Simulation summary

Al3B3N5P (P3m1) by PBE+D3(BJ) -> theoretical direct band gap 1.348 eV
LiMnS2 (C2/m) by MACE-MPA-0 (machine-learned potential) (remark: not the ground state; doubtful) -> Debye temperature derived from elastic moduli 382.9 K
LiNaTa2O6 (P4/mmm) by PBE -> theoretical density 6.470 g/cm^3, mean nearest-neighbour (NN) spacing 2.147 angstrom, unit cell dimension a 3.971 angstrom, lattice parameter c 7.941 angstrom, average Li-site bond length (12 nearest neighbors) 2.800 angstrom
Ge2SiN4 (Cc), -2% uniaxial strain along [010] by r²SCAN -> lowest zone-center optical phonon frequency (negative if imaginary) 171.9 cm⁻¹, one-third of the trace of the high-frequency dielectric tensor 4.940, isotropically averaged refractive index n(λ → ∞) 2.223
AuInSn2 (P-3m1) by PBEsol -> near-Fermi-level density of states (DOS, window half-width ≈ 0.2 eV) 0.374 states/eV per atom, mean Fermi velocity ⟨v_F⟩ 9.282 10⁵ m/s
TaWS4 (P-6m2), (0001) biaxial strain, ε = +0.5% by r²SCAN -> near-Fermi-level density of states (DOS, window half-width ≈ 0.2 eV) 0.376 states/eV per atom
InGaO3 (P63/mmc), +1.6% biaxial strain in the (0001) plane by PBE -> harmonic mean of the directional hole effective masses 1.557 m0, ΔE vs. the undeformed cell 4.778 meV per atom, average in-plane stress (σ_xx + σ_yy)/2 (tensile > 0) 4.053 GPa
CaMg2AsBi (P3m1) by LDA -> theoretical band gap E_g 0.6 eV